First-principles data

compound & space group & functional & static dielectric constant \\
\hline
Mg4BeSi10O25 & P2/c & r2SCAN & 6 \\
ordered Mg$_{0.25}$Cd$_{0.75}$SiP$_2$ & Cc, no. 9 & HSEsol & 11 \\